{"compound": "BaSrSc2Te6", "space_group": "Cm", "method": "HSE", "calculated band gap [eV]": 1.67}